DFT results

Calculations on Bi substituting for Nb (site 1 of 3) in Nb3V2CN4 [P3m1] (1 in 12) with HSE06 hybrid DFT yield a substitution energy E_sub of 7.9 eV.

Calculations on LiLuNiGe [F-43m] with DFT (PBEsol) yield a volume of 14 A^3/atom.

Calculations on V12IrRh3 [Fm-3] with mBEEF (remark: doubtful: it includes the strain energy of another functional's geometry) yield a formation enthalpy of -0.5 eV/atom.

With r2SCAN meta-GGA, we obtain for the neutral N interstitial in tetragonal IrYAsO [No. 129] (32-site supercell) an electronic density of states near the Fermi level (within about 0.4 eV) of 0.197 states/eV per atom.

With vdW-DF-cx, we obtain for tetragonal MoIr₂Rh₄Ga intermetallic [No. 123] (remark: doubtful: it includes the strain energy of another functional's geometry) a formation enthalpy of -0.3 eV/atom.

Calculations on the (010) surface plane of orthorhombic Au₃In₂Bi intermetallic [No. 63] (11.5 Å thick film) with HSE06 hybrid DFT (remark: doubtful: it includes the strain energy of another functional's geometry) yield a surface energy of 0.6 J/m².

With r2SCAN meta-GGA, we obtain for a neutral Li vacancy in rhombohedral LiLuS₂ (lithium lutetium sulfide) [No. 166] (28-atom host supercell, chemical potentials taken from the elemental phases) an E_form of 3.7 eV.

With SOGGA, we obtain for the (100) surface plane of tetragonal MgLaPd₂Zn intermetallic [No. 119] (8.0 Å thick film) (remark: doubtful) an electronic density of states near the Fermi level (within about 0.2 eV) of 0.539 states/eV per atom.